r2SCAN+rVV10 gives Cs2Au2SnS4 (space group Fddd) a shear elastic modulus of 8.9 GPa, an elastic modulus (E) of 23.1 GPa, a Poisson coefficient of 0.30, a density ρ of 5.66 g/cm3, an inverse volume compressibility of 18.9 GPa and an A^U of 1.2.

r²SCAN predicts that orthorhombic Ir₂Rh₂FeY₂B₄ (space group Fmmm) has an average Bader charge of Y of 1.79 e, an average Bader charge of Fe of -0.04 e, an average Bader charge of Rh of -0.62 e, an average Bader charge of Ir of -0.75 e and an average Bader charge of B of -0.20 e.

r²SCAN predicts that rhombohedral MoAg₆F₁₂ (space group R-3) has a mean atoms-in-molecules (AIM) basin volume for Ag of 19.7 Å3, a mean atoms-in-molecules (AIM) basin volume for Mo of 9.2 Å3 and a mean atoms-in-molecules (AIM) basin volume for F of 14.2 Å3.

r²SCAN gives HfNbSb (space group Pmmn) a L* (CIELAB colour) of 78, a CIELAB red-green coordinate a* of 0.00, a CIELAB b* of 1 and a CIE 1976 a,b chroma of 1.

r2SCAN shifted to the HSE06 gap gives RbLi6BiO6 (space group R-3m) a photon energy hν at the 1 per micron onset of direct absorption of 3.72 eV, a theoretical absorption onset relative to the band gap of 0.48 eV, a photon energy hν at the 10 per micron onset of direct absorption of 4.08 eV, a direct absorption coefficient at 589 nm of 0.00 per μm and an ideal PCE at 0.5 μm absorber thickness (direct transitions only) of 0.4 %.

r²SCAN gives hexagonal In₄Au₆Ba (space group P-6) an interband imaginary permittivity ε″ at 0.5 eV of 121, an interband imaginary permittivity ε″ at 0.75 eV of 80, an interband imaginary permittivity ε″ at 1 eV of 47, an interband imaginary permittivity ε″ at 1.25 eV of 34, an interband imaginary permittivity ε″ at 1.5 eV of 25 and an interband imaginary permittivity ε″ at 2 eV of 13.

r²SCAN predicts that CeRuIn (space group C2/m) has an In quadrupolar coupling magnitude of 182 MHz and a highest pure quadrupole resonance frequency of indium of 29.9 MHz.

r²SCAN predicts that GaNb₂C MAX phase (remark: metallic, and in good metals electrons carry most of the heat) has an electronic thermal conductivity from the Wiedemann–Franz law at 300 K of 31 W/(m K), a Pugh's ductility index (B/G) of 1.68, a longitudinal sound velocity of 6.63 km s⁻¹, a v_t of 3.82 km s⁻¹, a v_m of 4.24 km s⁻¹, a θ_D of 518 K and a lower limit of lattice thermal conductivity of 1.3 W/(m K).

r2SCAN+rVV10 predicts that Sr2AgAuAs2 (space group P-6m2) has a density of states at the Fermi level with spin-orbit coupling of 0.017 per eV per atom.

r²SCAN gives tetragonal Sc₂Si (space group P4/nmm) an absorption cross section per unit volume of a small sphere in water from 400 to 700 nm of 16 μm²/μm³ and an absorption cross section per unit volume of a small sphere in water from 700 to 1350 nm of 4.5 μm²/μm³.

r²SCAN predicts that monoclinic K₄GeO₄ (space group P2₁/c) has a mean atoms-in-molecules (AIM) basin volume for K of 20.5 Å3, a mean atoms-in-molecules (AIM) basin volume for Ge of 8.5 Å3 and a mean atoms-in-molecules (AIM) basin volume for O of 18.8 Å3.

r2SCAN+SOC predicts that Rb2K4Zn2O5 (space group C2/m) has a SOC-induced valence-band spin splitting of 0.00 meV, an α (VB spin splitting) of 0.00 eV Å, a spin splitting of the conduction band of 0.00 meV and a conduction band spin splitting parameter α_c of 0.00 eV Å.